## bcc Mo Σ19 (116)[1-10] symmetric tilt grain boundary containing Ga, solute swapped for a Mo atom 0.9 Å from the plane of the boundary, one per 0.61 nm² of boundary area
DFT (r2SCAN) results
remark: this method missed its lab check
E_seg relative to a substitutional site in bulk Mo (negative if bound): -0.90 eV